Bis(cyclopentadienyl)ruthenium adsorbed on Si3N4 (amorphous, 4.3 F and 4.3 NH per nm² of surface) (slab cell with a surface area of 1.16 nm²) was studied in r2SCAN+rVV10 (remark: one patch of a glass that a learned potential made; the slab has a lower form), where its shortest distance from the molecule's Ru to the surface's H equals 2.76 Å and its net Bader charge of the adsorbed molecule equals 0.03 e.
(1,3-cyclohexadiene)(p-cymene)ruthenium adsorbed on TiN(111) covered by a complete O layer continuing the N sublattice, with H on one third of the O atoms (slab cell with a surface area of 0.93 nm²) was studied in r2SCAN+rVV10 (remark: crowded by its periodic images), where its shortest distance from the molecule's Ru to the surface's H equals 2.70 Å and its net Bader charge of the adsorbed molecule equals 0.05 e.